Simulation summary

r2SCAN meta-GGA predicts that the nearest metal to an H on metal at an O vacancy holding one H (charge -1; with two electrons trapped on metals) in amorphous In-Ga-Zn oxide (In:Ga:Zn = 2:1:3) (remark: such values missed their lab check; a learned potential made the glass; most sites may ionize in a larger cell; some sites aren't minima in HSE06; some sites include a lasting rearrangement of the glass; most sites are probably less stable than at charge +1) has an average absolute value of e²qQ/h (C_Q) for ⁶⁷Zn at 11 such sites occupied by zinc of 23.5 MHz, an unsigned ⁶⁷Zn QCC (C_Q), min. over 11 Zn sites of 9.8 MHz, a ⁶⁷Zn C_Q magnitude (max of 11 Zn sites) of 37.9 MHz, a SD (1σ) of abs(C_Q) for ⁶⁷Zn over 11 Zn sites of 8.2 MHz, a site-averaged ⁶⁷Zn quadrupolar coupling magnitude abs(C_Q) over 8 sites bonded to 3 O and 1 H of 23.7 MHz and a site-averaged ⁶⁷Zn quadrupolar coupling magnitude abs(C_Q) over 3 sites bonded to 4 O and 1 H of 23.0 MHz.

HSE06 on r²SCAN geometries gives a metal with a share of the trapped electrons at an O vacancy holding one H (charge -1; with two electrons trapped on metals) in amorphous phase of In-Ga-Zn-O with 1:3:6 cation stoichiometry (remark: such values missed their lab check; a learned potential made the glass; most sites may ionize in a larger cell; some sites include a lasting rearrangement of the glass; most sites are probably less stable than at charge +1) an average absolute value of e²qQ/h (C_Q) for ⁶⁷Zn at 21 such sites occupied by zinc of 26.6 MHz, an unsigned ⁶⁷Zn QCC (C_Q), min. over 21 Zn sites of 9.5 MHz, a ⁶⁷Zn C_Q magnitude (max of 21 Zn sites) of 50.9 MHz and a SD (1σ) of abs(C_Q) for ⁶⁷Zn over 21 Zn sites of 10.9 MHz.